DFT (PBE) run on Pt3Ni3Al2 [Pmmm], +0.8% equibiaxial strain in (001) finished: magnetic moment = 0.17 μB per atom
DFT (PBEsol) run on Tl2MnGeTe4 [I-42m], +2.4% equibiaxial strain in (001) finished: magnetic moment = 0.00 μB per atom
DFT (PBEsol) run on Ir2Co3Ni [C2/m], [001] axis strained uniaxially by +2.4% finished: magnetic moment = 0.94 μB per atom
DFT-LDA run on CuIn2Al3O8 [Cm] finished: magnetic moment = 0.01 μB per atom